Computed values

HSE gives Sc2Cu2Sn (110) (Cmmm) (11.8 Å thick) a density of electronic states g(E) within roughly 0.2 eV on either side of the Fermi level of 0.551 states/eV per atom. HSE predicts that the (11-20) surface of Cd2ZnSe3 (P3m1) (8.4 Å film) has an EA of 3.9 eV.